First-principles data

| Crystal | Symmetry | Case | Functional | Remark | Result |
|---|---|---|---|---|---|
| hexagonal Zr3Al | P6_3/mmc, No. 194 | (0001) surface plane, 7.5 Å film | DFT-PBEsol | - | average DOS within approximately ±0.2 eV of the Fermi level 1.798 states/eV per atom |
| MnP-type platinum silicide | - | (1 0 0) surface plane, 11.3 Å film | DFT (LDA) | - | average DOS within approximately ±0.2 eV of the Fermi level 0.285 states/eV per atom |
| orthorhombic Ni2CuSn | Cmcm, No. 63 | (0 0 1) surface plane, 8.6 Å film | DFT (LDA) | - | average DOS within approximately ±0.2 eV of the Fermi level 0.615 states/eV per atom |
| orthorhombic PtPdSi2 | Pmc2_1, No. 26 | - | RPBE | - | average DOS within approximately ±0.2 eV of the Fermi level 0.239 states/eV per atom |
| monoclinic TiTaSi4 | C2/m, No. 12 | (1 1 0) surface plane, 3.4 Å film | DFT-PBE | - | average DOS within approximately ±0.2 eV of the Fermi level 0.892 states/eV per atom |
| rhodium germanide (RhGe) | - | (100) thin film, about 9 Å thick | DFT-PBEsol | - | average DOS within approximately ±0.2 eV of the Fermi level 0.677 states/eV per atom |
| monoclinic TiNbGe2Si2 | C2, No. 5 | (1 0 0) surface plane, 8.5 Å film | DFT-PBE | doubtful: the k-mesh, or the interpolation on it, may be too coarse | average DOS within approximately ±0.2 eV of the Fermi level 0.586 states/eV per atom |
| Mo | Im-3m | (110) surface, 19.9 Å film | DFT (LDA) | - | average DOS within approximately ±0.2 eV of the Fermi level 0.728 states/eV per atom |
| HfTiC | Cmmm | (010) surface, 15.3 Å film | DFT-r2SCAN | - | average DOS within approximately ±0.2 eV of the Fermi level 0.601 states/eV per atom |
| Heusler Ni2MnSn | Fm-3m, No. 225 | (1 1 0) surface plane, 6.3 Å film | DFT-PBEsol | - | average DOS within approximately ±0.2 eV of the Fermi level 0.588 states/eV per atom; spin polarisation of the electronic states near the Fermi level -18.09 %; maximum spin magnetic moment on a single atom 3.666 μ_B |
| monoclinic MnSSe | P2/m, No. 10 | - | DFT (LDA) | - | average DOS within approximately ±0.2 eV of the Fermi level 0.616 states/eV per atom; spin polarisation of the electronic states near the Fermi level -24.92 %; maximum spin magnetic moment on a single atom 2.603 μ_B |
| hcp copper | - | (0001) surface plane, 19.1 Å film | revPBE | - | average DOS within approximately ±0.2 eV of the Fermi level 0.340 states/eV per atom |